r2SCAN+rVV10 run on Bi4Pd4Sr3 (Immm) finished: nearest neighbours (Pd–Bi) = 2.65 Å, nearest neighbours (Sr–Pd) = 3.46 Å
r2SCAN+rVV10 run on ordered SnSe1.5S0.5 (Pmn2_1) finished: nearest neighbours (Sn–S) = 2.60 Å, nearest neighbours (Sn–Se) = 2.69 Å
r2SCAN run on double perovskite OsYSr2O6 finished: nearest neighbours (Os–O) = 1.96 Å, nearest neighbours (Y–O) = 2.22 Å, nearest neighbours (Sr–O) = 2.54 Å
r2SCAN+U+rVV10 run on Mn(NH2SO3)2·4H2O (P2_1/c) finished: nearest neighbours (H–O) = 0.97 Å, nearest neighbours (N–H) = 1.02 Å, nearest neighbours (S–O) = 1.45 Å, nearest neighbours (Mn–O) = 2.15 Å
r2SCAN run on TiPtAl (P63/mmc) finished: nearest neighbours (Pt–Al) = 2.51 Å, nearest neighbours (Ti–Al) = 2.77 Å, nearest neighbours (Ti–Pt) = 2.86 Å
r2SCAN+rVV10 run on UAgBr5 (C2/c) finished: nearest neighbours (Ag–Br) = 2.55 Å, nearest neighbours (U–Br) = 2.70 Å
r2SCAN run on Sc2Mn4Si3C3 (C2/c) finished: nearest neighbours (Mn–C) = 1.97 Å, nearest neighbours (Sc–C) = 2.23 Å, nearest neighbours (Mn–Si) = 2.53 Å
r2SCAN+rVV10 run on C16H15NO (P1) finished: nearest neighbours (C–H) = 1.08 Å, nearest neighbours (C–O) = 1.23 Å, nearest neighbours (C–N) = 1.36 Å, nearest neighbours (C–C) = 1.39 Å
r2SCAN+rVV10 run on C10H10N2O3 (P21) finished: nearest neighbours (H–O) = 1.00 Å, nearest neighbours (H–N) = 1.03 Å, nearest neighbours (C–H) = 1.08 Å, nearest neighbours (C–O) = 1.25 Å, nearest neighbours (C–N) = 1.33 Å
r2SCAN run on Re4Si7 (Cm) finished: nearest neighbours (Re–Si) = 2.39 Å
r2SCAN run on GaMnTl2O6 (P1) finished: nearest neighbours (Mn–O) = 1.90 Å, nearest neighbours (Ga–O) = 1.93 Å, nearest neighbours (Tl–O) = 2.14 Å
r2SCAN run on PtMg5 (P-62m) finished: nearest neighbours (Mg–Mg) = 2.82 Å, nearest neighbours (Mg–Pt) = 2.88 Å
r2SCAN+U+rVV10 run on NiLiRb2Cl6 (P-3m1) finished: nearest neighbours (Ni–Cl) = 2.34 Å, nearest neighbours (Li–Cl) = 2.48 Å, nearest neighbours (Rb–Cl) = 3.40 Å
r2SCAN+rVV10 run on BaGdAgSeS2 (Cmcm) finished: nearest neighbours (Ag–S) = 2.50 Å, nearest neighbours (Ag–Se) = 2.63 Å, nearest neighbours (Gd–S) = 2.83 Å, nearest neighbours (Ba–Se) = 3.18 Å
r2SCAN run on Y2Ni5Zn12 (R-3m) finished: nearest neighbours (Ni–Zn) = 2.45 Å, nearest neighbours (Ni–Ni) = 2.53 Å, nearest neighbours (Y–Ni) = 2.87 Å
r2SCAN+rVV10 run on Sc2CeCs2Se6 (C2/m) finished: nearest neighbours (Sc–Se) = 2.73 Å, nearest neighbours (Ce–Se) = 2.84 Å, nearest neighbours (Cs–Se) = 3.54 Å
r2SCAN+rVV10 run on ordered Cs0.2Rb0.8I (Immm) finished: nearest neighbours (Rb–I) = 3.64 Å, nearest neighbours (Cs–I) = 3.70 Å
r2SCAN+U run on CaFeCmO4 (Cmc2_1) finished: nearest neighbours (Fe–O) = 1.95 Å, nearest neighbours (Ca–O) = 2.24 Å, nearest neighbours (Cm–O) = 2.24 Å
r2SCAN+rVV10 run on VAg2RbS4 (Ama2) finished: nearest neighbours (V–S) = 2.14 Å, nearest neighbours (Ag–S) = 2.46 Å, nearest neighbours (Rb–S) = 3.34 Å
r2SCAN run on Al4CuPd3 (R3) finished: nearest neighbours (Cu–Al) = 2.53 Å, nearest neighbours (Pd–Al) = 2.53 Å
r2SCAN run on AlGa4Zn2 (R-3m) finished: nearest neighbours (Zn–Ga) = 2.59 Å, nearest neighbours (Ga–Al) = 2.84 Å, nearest neighbours (Ga–Ga) = 2.84 Å
r2SCAN+rVV10 run on ZrTeS (P3m1) finished: nearest neighbours (Zr–S) = 2.56 Å, nearest neighbours (Zr–Te) = 2.91 Å
r2SCAN+rVV10 run on C17H13AgClN3O4S (P-1) finished: nearest neighbours (N–H) = 1.02 Å, nearest neighbours (C–H) = 1.08 Å, nearest neighbours (C–O) = 1.25 Å, nearest neighbours (C–N) = 1.34 Å, nearest neighbours (C–C) = 1.38 Å, nearest neighbours (O–S) = 1.44 Å
r2SCAN run on RuTaGe (Ima2) finished: nearest neighbours (Ru–Ge) = 2.51 Å, nearest neighbours (Ta–Ge) = 2.67 Å
r2SCAN run on Sr2(BO3)Br (P-3m1) finished: nearest neighbours (B–O) = 1.38 Å, nearest neighbours (Sr–O) = 2.40 Å, nearest neighbours (Sr–Br) = 3.21 Å
r2SCAN run on Mg3Fe2Ga (Fd-3m) finished: nearest neighbours (Fe–Fe) = 2.46 Å, nearest neighbours (Fe–Ga) = 2.50 Å, nearest neighbours (Mg–Fe) = 2.96 Å
r2SCAN run on Zn4Au4Y3 (Immm) finished: nearest neighbours (Au–Zn) = 2.53 Å, nearest neighbours (Y–Au) = 3.10 Å
r2SCAN run on La5InS8 (I-4) finished: nearest neighbours (La–S) = 2.89 Å, nearest neighbours (In–S) = 3.08 Å
r2SCAN run on Cu6LaP2 (P4/mmm) finished: nearest neighbours (Cu–P) = 2.30 Å, nearest neighbours (Cu–Cu) = 2.51 Å, nearest neighbours (La–P) = 3.16 Å
r2SCAN run on Ga3PdBa2Ge4 (P-4m2) finished: nearest neighbours (Ga–Ge) = 2.62 Å, nearest neighbours (Pd–Ge) = 2.64 Å, nearest neighbours (Ba–Pd) = 3.46 Å
r2SCAN run on AlPtSr2 (Amm2) finished: nearest neighbours (Pt–Al) = 2.46 Å, nearest neighbours (Sr–Al) = 3.25 Å, nearest neighbours (Sr–Pt) = 3.31 Å
r2SCAN run on Cr6CaGe6 (Amm2) finished: nearest neighbours (Ge–Ge) = 2.53 Å, nearest neighbours (Cr–Ge) = 2.56 Å, nearest neighbours (Cr–Cr) = 2.58 Å, nearest neighbours (Ca–Ge) = 2.87 Å